Computed values

Task: estimate the r²SCAN result for Hf2ZrN2 (space group R-3m).
Answer: real part of the dielectric function at 633 nm -4.4 and imaginary permittivity ε″ at 633 nm 18